Computed values

compound & case & theory & remark & 1D configuration coordinate offset ΔQ, charge states +1/-1 [amu^½ Å] \\
\hline
interstitial H near the interface of pseudomorphic Si0.5Ge0.5 on Si(001) & 0.0 Å into the Si from interface 1, bonded to 1 Ge + 1 Si at charge +1, bonded to 1 Si at charge -1 & HSE06 & one site in one model; this method missed its lab check; includes rebonding & 6.8 \\